Calculated properties

According to HISS, a single F-for-O substitution in an amorphous oxide with cation composition In:Ga:Zn = 2:2:1 (O site with Zn–O = 1.91 Å and In–O = 2.14, 2.18, 2.25 Å before defect formation, E_F = E_CBM, chemical potentials from ½F2 and ½O2) (remark: a learned potential made the glass; not checked against measurements; one site in one model) has a formation energy (charge +1) of -0.99 eV.
According to rev-vdW-DF2, SiHN(CH3)2 adsorbed on Si-terminated C54-TiSi2(111) (remark: this method missed its lab check) has a formation energy (against CH4(g), NH3(g), SiH4(g) and H2(g)) of 0.79 eV.